DFT results

S2 Se2 Sn1 Zr1, two-dimensional structure, in-plane ε_xx = ε_yy = +3%; HSE06; ionization energy: 6.70 eV
HfSe2, sheet, +0.5% biaxial strain in its plane; r2SCAN+SOC; ionization energy: 6.61 eV
C5 Si3, two-dimensional structure; PBE (remark: doubtful); ionization energy: 4.83 eV
I1 Mg1 P1 Zn1, two-dimensional structure; LDA (remark: doubtful); ionization energy: 3.40 eV
Ge1 Se1, two-dimensional structure; r2SCAN+rVV10; ionization energy: 4.35 eV
As2Te3, sheet; r2SCAN+D3(BJ); ionization energy: 4.81 eV
As2 O3, two-dimensional structure; rSCAN; ionization energy: 6.40 eV
Br2 Mn1, two-dimensional structure; HSE06; ionization energy: 7.32 eV
PbCdBr4, sheet, +0.5% biaxial strain in its plane; PBE; ionization energy: 6.80 eV
As4 Br1 Cl1 I2 Se4, two-dimensional structure, uniaxial ε = +1.5% along the shortest lattice translation; TPSS; ionization energy: 5.40 eV
S1 Se1 Zr1, two-dimensional structure; PBE; ionization energy: 5.97 eV
MoSTe, sheet; PBEsol (remark: doubtful); ionization energy: 4.53 eV